Simulation summary

Crystal, Symmetry, Case, Functional, Result
C5NbSi2Ti2, "P3m1, no. 156", "Ga_{Si} (site 1 of 2), substitution level 1/8", TASK, D(E) averaged from about 0.4 eV below to about 0.4 eV above E_F 0.265 states/eV per atom
Mg4Ir2GeSi, P-6m2, "Bi substituting for Ge, 1 in 4", r2SCAN meta-GGA, D(E) averaged from about 0.4 eV below to about 0.4 eV above E_F 0.223 states/eV per atom
HfIrSi2Y2, "P-4m2, no. 115", -, r2SCAN meta-GGA, D(E) averaged from about 0.4 eV below to about 0.4 eV above E_F 0.713 states/eV per atom
LiO9Ru2Sr3, "P-3, no. 147", -, r2SCAN-L, D(E) averaged from about 0.4 eV below to about 0.4 eV above E_F 0.607 states/eV per atom
AsHfPTi, "P-6m2, no. 187", "Si_{As} (next to 6 Hf), with 25% silicon", r2SCAN meta-GGA, D(E) averaged from about 0.4 eV below to about 0.4 eV above E_F 0.424 states/eV per atom
Sc3Se2Si, "Immm, no. 71", -, DFT (PBEsol), D(E) averaged from about 0.4 eV below to about 0.4 eV above E_F 0.339 states/eV per atom; Voigt–Reuss–Hill shear modulus 55.74 GPa; E_Hill 137.7 GPa; Voigt-Reuss-Hill Poisson ratio ν_VRH 0.235
ordered Cd0.875Zn0.125O, "P4/mmm, no. 123", "Sb_{Cd} (site 3 of 4), substitution level 1/14", SCAN, D(E) averaged from about 0.4 eV below to about 0.4 eV above E_F 0.056 states/eV per atom
CHf2N2V, "P3m1, no. 156", -, DFT (PBEsol), D(E) averaged from about 0.4 eV below to about 0.4 eV above E_F 0.397 states/eV per atom
Ba3O9ScZr2, "P-3m1, no. 164", -, DFT (PBEsol), D(E) averaged from about 0.4 eV below to about 0.4 eV above E_F 0.618 states/eV per atom
AlAu4Mg2Sr, "R-3m, no. 166", -, HSE06 hybrid DFT, D(E) averaged from about 0.4 eV below to about 0.4 eV above E_F 0.305 states/eV per atom
C4NiSc3, "Immm, no. 71", "W_{Sc} (8-fold site), substitution level 1/12", HSE12s, D(E) averaged from about 0.4 eV below to about 0.4 eV above E_F 0.212 states/eV per atom
RuIr2, Immm, -, DFT (PBEsol), D(E) averaged from about 0.4 eV below to about 0.4 eV above E_F 0.889 states/eV per atom